Simulation summary

Mo (space group Im-3m), Mn-O pair (Mn on Mo's site and interstitial O), 108-site supercell; RPBE on rescaled r²SCAN geometries (remark: not checked against measurements; the functionals find different magnetic states); maximum binding energy among the configurations examined (attraction positive): 0.797 eV
Ru (space group P6₃/mmc), substitutional-interstitial Ti-O pair (Ti on the Ru site), 96-site supercell; PBEsol on rescaled r²SCAN geometries (remark: not checked against measurements); maximum binding energy among the configurations examined (attraction positive): 1.050 eV